Calculated properties

Crystal, Space group, System, Method, Remark, Result
interstitially H-doped (110) twin boundary in MnP-type NiSi, -, 1.47 at/nm² of solute, DFT (PBEsol), not checked against measurements, "most-stable-site segregation energy, bulk NiSi same-site reference, negative when bound -0.05 eV"
"SiOCH model surface of methylated a-SiO2 (2.8 Si-CH3/nm², 1.4 OH/nm²)", -, "reaction O-H* + Ru(tmm)(CO)3 → O-Ru(CO)3(tmm·H)* (Ru(tmm)(CO)3 = tricarbonyl(trimethylenemethane)ruthenium) at a full inhibitor layer of butyltrihydroxysilane (bound by Si(nBu)(OH)3 → SiC4H11O3* + H*; 2.8 per nm²), less one molecule per cell,, lateral cell area: 1.45 nm²", optB88-vdW//r2SCAN+rVV10, "not checked against measurements; a surface atom is drawn up, over an unknown barrier; one patch of a glass that a learned potential made; the slab may have a lower form", energy change of reaction from isolated reactants to adsorbed products -0.44 eV
a-InGaZnO4 at a low density of 5.24 g/cm³, -, "O atom (bonded to 2 Ga and 1 Zn; 3.60 Å from the defect) at interstitial H (charge -1; as H on metal; nearest metals In at 1.7 Å, Ga at 2.7 Å, Zn at 3.0 Å, Zn at 3.3 Å and Ga at 3.5 Å)", LAK on r2SCAN geometries, such values missed their lab check; a learned potential made the glass; usually not the lowest form at this charge, oxygen-17 quadrupolar coupling C_Q 6.15 MHz
Co segregant at the Ti-terminated Ru(0001)/TiN(111) coincidence interface, -, "one impurity atom per 1.01 nm², near-coincidence match of 16:13 surface cells, in-plane rotation 13.9°, misfit accommodated by straining TiN 0.3% and 0.3%", RPBE, "not checked against measurements; an idealized interface, with no sites tried inside the TiN", "impurity segregation energy from substitutional solution in bulk ruthenium, energetically most favourable site (negative if bound) -0.38 eV"
monoclinic HfO2, P21/c, "N substitutional on O paired with H at an interstitial site (N_O–H_i), 3-fold Hf-coordinated O site, mean distance 2.08 Å, total magnetic moment 1 μB for q = +3 and 0 μB for q = +2, metastable configuration for q = +3", DD-r2SCAN, "it has rearranged away from the named sites; one charge is never the lowest (negative U); the pair isn't bound at some charges; the carrier changes its orbital on the way; the host also self-traps holes; from an extrapolated curve; such barriers missed their lab check, and real ones can be far lower", "classical hole-capture energy barrier from the crossing of the configuration-coordinate curves, initial charge +2 0.03 eV"
amorphous Si3N4 with 4.3 NH2 and 4.3 NH per 100 Å² of surface, -, "reaction [C2H2N3]* + MoCl5 → Cl* + [C2H2N3]MoCl4 at a full inhibitor layer of 1,2,4-triazole (bound by triazole + NH2* → C2H2N3* + NH3; 3.4 per nm²), lateral cell area: 1.16 nm²", optB88-vdW//r2SCAN+rVV10, "not checked against measurements; from a constrained structure, not a true saddle; its edge-sharing tetrahedra may be unusually reactive; one patch of a glass that a learned potential made; the slab has a lower form", ΔE‡ relative to the separated reactants 0.80 eV; activation energy Ea referenced to the adsorbed state 2.37 eV
cassiterite (SnO2), -, "In substitutional on Sn paired with a Nb substitutional on Sn (InSn–NbSn), charge 0, atom: O with 1 Nb at 1.91 Å, 1 Sn at 2.08 Å and 1 In at 2.25 Å, 1.9 Å from the defect", r2SCAN meta-GGA, -, ground-state q_Bader(O) -1.21 e; Bader charge difference Δq of O (defective minus pristine crystal) 0.08 e
pristine rhodium (111) substrate, -, "C atom (bonded to H and 2 O) of intact adsorbed HCOOH, at a coverage of 1.01/nm²", PBEsol ΔSCF on r2SCAN+rVV10 geometries, "at best metastable, as a reacted form is lower", C 1s core-level binding energy relative to EF (calibrated against one experimental peak) 287.35 eV
sapphire (Al2O3), -, "Al self-interstitial (Al_i), defect charge of +3", r2SCAN meta-GGA, -, Bader effective charge of an individual Al atom at a distance of 0.0 Å from the defect center 2.48 e; q_Bader(O) averaged over 6 atoms 1.9 Å from the defect center -1.69 e; q_Bader(Al) averaged over 2 atoms 2.3 Å from the defect center 2.49 e; q_Bader(Al) averaged over 6 atoms 2.8 Å from the defect center 2.51 e; Bader effective charge of an individual O atom at a distance of 3.3 Å from the defect center -1.67 e
gas-phase reaction Mn(allyl)2 → Mn(allyl) + allyl, -, -, PBE0-D3(BJ), not checked against measurements; a ground state's spin is unsure, "ΔH_diss(298 K) of the bond 204.9 kJ/mol; entropy of reaction, ΔS_rxn (T = 298 K, P = 1 bar) 193 J/(mol K)"
diamond cubic Si, Fd-3m, "monovacancy paired with O at an interstitial site (Va_Si–O_i), charge -1, spin 1/2, about C2v symmetry, nucleus: Si with 4 Si at 2.36 to 2.37 Å, 6.08 Å from the atom with the most spin, mean of 2 alike", HSE06 hybrid DFT, -, integrated spin magnetization in the atom's Voronoi volume 0.013 electrons; integrated s spin density inside the atomic PAW sphere 0.001 electrons; p-orbital spin population in the atom's PAW sphere 0.005 electrons
pristine (0001) facet of Co, -, "ordered monolayer of the phosphonic acid C4H11O3P (R-PO(OH)2 → RPO3* + H2, R = butyl), grafting density 3.17 molecules/nm², 1 per simulation cell", rev-vdW-DF2, not checked against measurements, "ΔE_rxn per molecule (vs uncoated surface + gas, negative if favourable) -1.60 eV; areal reaction energy ΔE/A (uncoated surface and gas as reference, ΔE < 0 favorable) -5.1 eV/nm²; bare-surface work function Φ0 5.23 eV"
interstitial O at the asymmetric 53° grain boundary (12 -10 -2 3)/(-4 -6 10 13) in hcp Ru, -, "161 sites prescreened with a machine-learned potential, this one at rank 100 from the most stable, 0.77 solute atoms per square nanometre", r2SCAN meta-GGA, not checked against measurements, segregation energy vs. lowest-energy bulk site in Ru (E_seg < 0: bound) -0.75 eV
gas-phase dissociative ionization e⁻ + Nb(NtBu)(OH) → Nb(OH) + NtBu⁺ (rearranged) + 2 e⁻, -, -, B2GP-PLYP-D3(BJ)//ωB97X-D3(BJ), not checked against measurements; a ground state's spin is unsure, 0 K thermochemical limit for the reaction 11.71 eV
sinoite (Si2N2O), -, "Ge substitutional on Si (GeSi), charge 0, atom: N with 2 Si at 1.72 Å and 1 Ge at 1.81 Å, 1.8 Å from the defect", HSE06 ΔSCF on r2SCAN geometries, such values missed their lab check, N 1s binding energy shift with respect to the pristine bulk 0.07 eV
free pair of neutral germanium and arsenic atoms, -, "spin-polarized (unrestricted), lowest state found", scalar-relativistic r2SCAN, -, ⟨S²⟩(R = 1.2 Å) 0.75; ⟨S²⟩(R = 1.3 Å) 0.75; ⟨S²⟩(R = 1.4 Å) 0.76; ⟨S²⟩(R = 1.5 Å) 0.76; ⟨S²⟩(R = 1.6 Å) 0.76; ⟨S²⟩(R = 1.8 Å) 0.76